Calculated properties

crystal, symmetry, functional, calculated band gap [eV]
orthorhombic Mg2Hg2TeSe3, "Fmm2, No. 42", MS0, 0.85